We ran Stillinger-Weber (force field) on Zn3Hg5S8 in Pm, No. 6 and found that its bulk modulus is 73 GPa.
When InSiGe2C3N in Pm, No. 6 is calculated with PBEsol, the bulk modulus is 179 GPa.
We ran PBEsol on Nb2VMo in P4/mmm, No. 123 and found that its bulk modulus is 207 GPa.
When Ti2NbMo3 in R-3m is calculated with PBEsol, the bulk modulus is 192 GPa.
We ran r2SCAN on HfRh2Cu in P4/mmm, No. 123 and found that its bulk modulus is 211 GPa.
We ran PET-MAD-S 1.6 (machine-learned potential) on Nb4W2Si3Ge in Cm, No. 8 and found that its bulk modulus is 194 GPa.
When SrTiIrGa in F-43m, No. 216 is calculated with PET-OMAD-S (machine-learned potential), the bulk modulus is 112 GPa.
When Li2SnGeTe4 in Cm is calculated with SevenNet-0 (machine-learned potential), the bulk modulus is 18 GPa.
We ran PET-MAD-S 1.6 (machine-learned potential) on IrPb2 in Fm-3m, No. 225 and found that its bulk modulus is 88 GPa.
We ran PET-MAD-S 1.6 (machine-learned potential) on La2Ir4GeSn3 in P-4m2, No. 115 and found that its bulk modulus is 122 GPa.
When MgYRh2Sn2 in P-3m1, No. 164 is calculated with PBEsol, the bulk modulus is 99 GPa.
When Ca2ScAg4Ge3 in P-4m2, No. 115 is calculated with PBEsol, the bulk modulus is 73 GPa.
We ran PBEsol on Co2NiPd in P21/m, No. 11 and found that its bulk modulus is 219 GPa.
When Ni2CuAl4 in I4/mmm, No. 139 is calculated with PBEsol, the bulk modulus is 115 GPa.
We ran PBEsol on In2S2Te in Immm, No. 71 and found that its bulk modulus is 40 GPa.
When NaZnP in P-6m2, No. 187 is calculated with BEEF-vdW, the bulk modulus is 42 GPa.
We ran HSE06 on PtNi2Si4 in R-3m, No. 166 and found that its bulk modulus is 182 GPa.
We ran MACE-MPA-0+D3(BJ) (machine-learned potential) on Sn4GeS4Se6 in P3m1 and found that its bulk modulus is 33 GPa.
When Ti4IrZn3 in Pmmm, No. 47 is calculated with PBEsol, the bulk modulus is 145 GPa.
We ran PET-OMat-S (machine-learned potential) on SrPtBr6 in R-3 and found that its bulk modulus is 18 GPa.
We ran MACE-MPA-0 (machine-learned potential) on Cu3VSe2Te2 in I-4m2, No. 119 and found that its bulk modulus is 28 GPa.
We ran r2SCAN on HgMg7S6Se2 in P3m1 and found that its bulk modulus is 57 GPa.
When Nb6CoPt in Pm-3, No. 200 is calculated with PET-OMat-S (machine-learned potential), the bulk modulus is 189 GPa.
When CSe2 in Pa-3, No. 205 is calculated with HSE06+D3, the bulk modulus is 3 GPa.
We ran SevenNet-0 (machine-learned potential) on BaPdCuGa in R3m, No. 160 and found that its bulk modulus is 51 GPa.
When Pd2AuAl in P4/mmm, No. 123 is calculated with PBEsol, the bulk modulus is 179 GPa.
We ran rev-vdW-DF2 on 1T-Sc2CCl2 in P-3m1, No. 164 and found that its bulk modulus is 49 GPa.
When YInPb2O7 in Imma, No. 74 is calculated with PET-OMat-S (machine-learned potential), the bulk modulus is 133 GPa.
We ran PBEsol on CuInSn in F-43m and found that its bulk modulus is 73 GPa.
When AgCu2GaTe4 in I-42m is calculated with SevenNet-0 (machine-learned potential), the bulk modulus is 46 GPa.
We ran r2SCAN on Pd6AuPt in P4/mmm and found that its bulk modulus is 191 GPa.
We ran r2SCAN on Ba2MgS3 in P-3m1 and found that its bulk modulus is 52 GPa.